calcium bismuth bromide (Ca2BiBr) (R-3m), +1% axial strain in the [0001] direction | PET-OMat-S (machine-learned potential) (remark: without LO-TO splitting) | highest zone-center phonon 192 cm⁻¹